C1 Hf1 N1 V1 [Pmn2$_1$]
functional: r2SCAN
crystal density: 9.766 g/cm^3
⟨d$_{NN}$⟩: 1.986 Å
unit-cell edge length a: 3.020 Å
b-axis length: 5.759 Å
c lattice constant: 4.996 Å
mean bond length between the V site and its 6 nearest neighbours: 2.153 Å

Ag1 Al2 Cu1 Te4 [I$\bar{4}$]
functional: r2SCAN
crystal density: 5.265 g/cm^3
⟨d$_{NN}$⟩: 2.632 Å
unit-cell edge length a: 6.188 Å
c lattice constant: 12.12 Å
mean bond length between the Al site and its 4 nearest neighbours: 2.640 Å

B4 C4 Cd1 Mg1 [P2/m]
functional: r2SCAN
crystal density: 3.780 g/cm^3
⟨d$_{NN}$⟩: 1.745 Å
unit-cell edge length a: 4.647 Å
b-axis length: 2.771 Å
c lattice constant: 7.778 Å
angle between the a and c axes of the conventional cell: 90.33 degrees

Al1 As5 B4 [R3m]
functional: r2SCAN
crystal density: 4.803 g/cm^3
⟨d$_{NN}$⟩: 2.101 Å
unit-cell edge length a: 3.494 Å
c lattice constant: 43.65 Å
mean first-shell distance ⟨R⟩ for the As site: 2.113 Å

Au2 Bi1 Cu1 Se4 [I$\bar{4}$2m]
functional: r2SCAN
crystal density: 7.803 g/cm^3
⟨d$_{NN}$⟩: 2.481 Å
unit-cell edge length a: 5.964 Å
c lattice constant: 11.75 Å
mean separation ⟨d⟩ between copper and its 4 closest neighbors: 2.383 Å
mean separation ⟨d⟩ between gold and its 4 closest neighbors: 2.570 Å

C1 Lu5 [R$\bar{3}$m]
functional: PBEsol
crystal density: 10.30 g/cm^3
⟨d$_{NN}$⟩: 2.861 Å
unit-cell edge length a: 3.405 Å
c lattice constant: 42.72 Å
mean first-shell distance ⟨R⟩ for the Lu site: 3.280 Å

Hf1 O3 Sn1 [P2$_1$/m]
functional: r2SCAN
crystal density: 8.016 g/cm^3
⟨d$_{NN}$⟩: 2.126 Å
unit-cell edge length a: 5.379 Å
b-axis length: 3.388 Å
c lattice constant: 8.072 Å
angle between the a and c axes of the conventional cell: 103.5 degrees

BaPtZnGa2 [I-4m2]
functional: r2SCAN
crystal density: 8.145 g/cm^3
⟨d$_{NN}$⟩: 2.745 Å
unit-cell edge length a: 4.529 Å
c lattice constant: 10.68 Å
mean bond length between the Pt site and its 4 nearest neighbours: 2.556 Å

Cu2 In1 Sr2 [Immm]
functional: r2SCAN
crystal density: 5.426 g/cm^3
⟨d$_{NN}$⟩: 2.872 Å
unit-cell edge length a: 4.436 Å
b-axis length: 6.020 Å
c lattice constant: 9.560 Å
mean bond length between the In site and its 4 nearest neighbours: 2.810 Å

Sc2Rh3Ge [R-3m]
functional: r2SCAN
crystal density: 8.065 g/cm^3
⟨d$_{NN}$⟩: 2.582 Å
unit-cell edge length a: 5.415 Å
c lattice constant: 11.46 Å
mean bond length between the Sc site and its 16 nearest neighbours: 3.070 Å

In2Ga2NSb3 [Pmm2]
functional: r2SCAN
crystal density: 5.919 g/cm^3
⟨d$_{NN}$⟩: 2.403 Å
unit-cell edge length a: 4.145 Å
b-axis length: 8.583 Å
c lattice constant: 5.902 Å
mean separation ⟨d⟩ between gallium and its 2 closest neighbors: 2.430 Å

Ga2 In2 N3 Sb1 [Amm2]
functional: r2SCAN
crystal density: 6.329 g/cm^3
⟨d$_{NN}$⟩: 2.115 Å
unit-cell edge length a: 3.342 Å
b-axis length: 7.730 Å
c lattice constant: 10.82 Å
mean bond length between the N site and its 4 nearest neighbours: 2.159 Å